Simulation summary

We ran ωB97M-V/SMD//B3LYP-D4 on the aqueous reaction of water with the GaP model cluster Ga(OH)2(H2O)-PH2 that breaks the Ga–P bond (hydrolytic cleavage in neat water with 4 additional explicit waters) (remark: this method missed its lab check; the metal has fewer neighbors than in many solids, so may react far more easily than its film; the metal may hold too few waters; ωB97M-V's barriers on metals are below measured ones) and found that its gas-phase electronic contribution to the activation free energy at 25 °C is 104.2 kJ/mol, its implicit solvation contribution to the free energy barrier at 25 °C is -19.7 kJ/mol, its vibrational zero-point term in the activation Gibbs energy at T = 25 °C is -12.6 kJ/mol, its ΔH‡_thermal (25 °C, excl. ZPE) is -2.0 kJ/mol and its −TΔS contribution to ΔG‡ at 25 °C is 4.9 kJ/mol.
When the Ni adatom on Ni/Si-terminated fluorite NiSi2(331) (ideal cut, lowest-energy termination) is calculated with GGA-PBEsol (remark: the same calculation in r2SCAN missed its lab check on pure metals' adatoms; a lower path may exist; this ideal face wouldn't be stable in equilibrium), the migration barrier along [-110] is 1.65 eV, the migration barrier along [-110] relative to the lowest metastable state on the path is 1.63 eV and the migration energy Em for motion across [-110] is 2.43 eV.
We ran rev-vdW-DF2//r²SCAN+rVV10 on the reaction MoO2Cl2 → MoO2Cl* + Cl* at a full inhibitor layer of pyridine (bound by pyridine → pyridine*; 2.5 per nm²) on bare Ru(0001) (1.57 nm² cell) (remark: not checked against measurements; a lower path may exist; the inhibitors move aside, over an unknown barrier; the top may be a constrained point on the way into the layer) and found that its ΔETS (vs. separated reactants) is -0.51 eV.
We ran ωB97M-V//ωB97X-D3(BJ) on gas-phase decomposition of the GaH2(NiPr2)⁻ anion to NiPr2⁻ and neutral GaH2 (remark: not checked against measurements; the ion is at best metastable) and found that its reaction energy for dissociation at 0 K is 2.58 eV.
When wurtzite Al0.75Sc0.25N doped with Mg on 6.25% of cation sites and charge-compensated by vacancies on 2.08% of the N sites (σ = 0, monodomain, single SQS configuration, Al33Sc12Mg3N47) is calculated with r²SCAN+rVV10 (remark: not checked against measurements), the piezoelectric stress constant e33 is 2.42 C/m2, the piezoelectric stress constant e31 is -0.70 C/m2, the piezoelectric stress constant e15 is -0.26 C/m2 and the e31,eff of a substrate-clamped thin film is -2.04 C/m2.
We ran GGA-PBEsol on the B step edge (close-packed, triangular microfacet) on the (111) face of scandium trialuminide (L12 structure, unreconstructed, one layer high, from the vicinal (221) surface with terraces 8.3 Å wide, second lowest-energy edge termination in PBEsol at midway chemical potentials, whose least coordinated atom is Al with 7 neighbours, with 0.33 fewer Sc atoms per period than the crystal and its terraces would have, for the Al atom with 11 neighbours within 3.46 Å) and found that its atomic shift from the bulk-truncated position perpendicular to the vicinal plane (positive toward the vacuum) is 0.20 Å and its mean signed deviation of bond lengths from their bulk values is 0.4 %.
We ran HSE06 on r²SCAN geometries on an In atom (neighbours O at 2.08, 2.19, 2.21, 2.22, 2.30 and 2.33 Å; nearest metal Ga at 2.96 Å; 6.39 Å from the defect) at an O vacancy holding one H (charge 0; as H on metal; the missing O was bonded to 1 In and 3 Zn; nearest metals Zn at 1.7 Å, Zn at 1.9 Å, Zn at 2.6 Å, In at 2.7 Å and Ga at 3.2 Å) in amorphous InGaZnO4 (a-InGaZnO4) (remark: not checked against measurements; a learned potential made the glass; this method's Ga and In couplings were 30 to 70% too small in two measured radicals; the isotropic part lacks core polarization; this form is never the stable one in HSE06) and found that its ¹¹⁵In isotropic hyperfine coupling constant is 24.3 MHz, its principal value of A(¹¹⁵In) with the smallest magnitude is 23.8 MHz, its middle eigenvalue of the In-115 hyperfine matrix (ordered by magnitude) is 23.8 MHz and its principal hyperfine parameter Aii of ¹¹⁵In (largest in magnitude) is 25.2 MHz.
When a Ga atom (bonded to 4 O; 3.01 Å from the defect) at interstitial H (charge -1; as H on metal; nearest metals Zn at 1.7 Å, Zn at 1.7 Å, In at 2.5 Å, Ga at 3.0 Å and Zn at 3.2 Å) in amorphous In-Ga-Zn-O (In:Ga:Zn = 2:1:1) is calculated with r²SCAN (remark: not checked against measurements; a learned potential made the glass; usually not the lowest form at this charge; without the cell's charged background, about 0.2 eV higher per unit of positive charge; with the core hole its sign may differ), the Ga 1s binding energy shift without final-state effects, relative to the Ga average in the defect-free film is -0.12 eV and the ΔEB(Ga 1s, initial state) with respect to the same site in the defect-free cell is -0.08 eV.